Formula & Symmetry & Theory & Result & experimental value \\
\hline
LaRhNiAl$_2$ intermetallic & #129 & PBEsol & lowest optical phonon at the zone centre (negative if imaginary) 67.90 cm⁻¹ & - \\
Fe$_7$Si (iron silicide) & #139 & PBEsol & lattice constant a 3.939 Å; lattice constant c 11.06 Å; density 8.104 g/cm³; mean distance to the nearest neighbour 2.398 Å; shortest distance between two atoms 2.394 Å & Fe7Si (phase not stated): density = 7.49 g/cm³ (initial density of shock-wave samples) \\